Ca3Cu8Sn4 (P63mc) by r2SCAN, with independent particles -> film's extinction coefficient k at 193 nm 1.85, film's refractive index n at 193 nm 1.17
Hf3Ni4Si4 (Immm) by r2SCAN -> shear modulus 121 GPa, Young's modulus 300 GPa
AlGaZnO4 (Imma) by strained cells' stresses (r2SCAN) -> longitudinal modulus, as AMSET was given it 335 GPa
BaSbO2Cl (Cmcm) by r2SCAN -> lattice thermal conductivity in its best direction at 300 K by the Boltzmann equation in r2SCAN 7.31 W/(m K)
Ca2Sn3O8 (C2/m) by Boltzmann equation in the hybrid HSE06 -> share of the lattice thermal conductivity that is tunnelling between modes at 300 K by the Boltzmann equation in HSE06 2.73 %, ratio of the best direction's lattice thermal conductivity to the worst's at 300 K by the Boltzmann equation in HSE06 1.82, lattice thermal conductivity in its worst direction at 300 K by the Boltzmann equation in HSE06 6.94 W/(m K), mean width of the phonons, as a share of their frequency, in HSE06 at 300 K 1.3 %, mean lattice thermal conductivity at 300 K by the Boltzmann equation in HSE06 10.23 W/(m K)
NaCaMgFeSi4O12 (C2) by r2SCAN+U -> formation energy -3.0 eV per atom
spinel In2CdO4 (Fd-3m) by AMSET without the carriers' screening of phonons (r2SCAN's bands fitted to HSE06's, with spin-orbit coupling) -> mobility of electrons at 900 K by AMSET 29 cm²/(V s), peak power factor with electrons at 900 K by AMSET 3.2 μW/(cm K²), Seebeck coefficient with 10¹⁹ electrons per cm³ at 900 K by AMSET -242 μV/K, peak figure of merit with electrons at 900 K for an assumed lattice 0.23, mobility of electrons at 900 K by AMSET along the second-best axis 29 cm²/(V s), rate at which polar phonons scatter electrons in the pure crystal at 900 K 244.7 per ps
AuY5Te4 (I4/m) by HSE06 -> density 6.66 g/cm³, energy above competing phases 22 meV/atom